DFT results

## the gas-phase reaction BiI3 → BiI2 + I
PBE0-D3(BJ) results
reactant Bi-I distance to the leaving group: 2.794 Å
Wiberg-Mayer bond order to the leaving group (total): 0.95
inverse compliance constant of the breaking bond: 135 N/m
Bader charge of the leaving ligand in the reactant: -0.35 e
unrelaxed electronic dissociation energy: 234 kJ/mol